Computed values

compound & system & theory & H-C distance at the transition state (a bond that the reaction forms) [Å] & Al-O distance at the transition state (a bond that the reaction forms) [Å] & O-H distance at the transition state (a bond that the reaction breaks) [Å] & Al-C distance at the transition state (a bond that the reaction breaks) [Å] & lower bound on the transition state's imaginary frequency [cm-1] \\
\hline
hydroxylated monoclinic HfO2(-111), with 2.3 terminal OH and 2.3 bridging OH per nm² & reaction O-AlMe(OiPr)* + H2O → O-Al(OH)(OiPr)* + CH4 (co-reactant's ligand exchange; following O-H* + AlMe2(OiPr) → O-AlMe(OiPr)* + CH4; the grafted Al is bonded to one O and one OH of the surface), 1.31 nm² cell & r2SCAN+rVV10 & 1.40 & 1.90 & 1.22 & 2.21 & 1133 \\